Computed values

[r2SCAN-D4//PBE0-D3(BJ)] gas-phase reaction [RhCl(PF3)2]2 → 2 RhCl(PF3)2 (remark: not checked against measurements): dissociation enthalpy at 298 K = 237.7 kJ/mol